DFT results

## alpha-cristobalite SiO2 (101) surface carrying 4.9 × 10¹⁴ single silanols/cm², band of the rock of CH3 bonded to Si (the higher in wavenumber of 2 such; 2 modes per cell) at the reacting site after the step O-H* + SiMe2(NMe2)2 → O-SiMe2(NMe2)* + HNMe2, in-plane cell area of 1.6 nm²
rev-vdW-DF2 results
remark: not checked against measurements; the product may have lower forms
surface-normal component of the infrared intensity per cell: 24 km/mol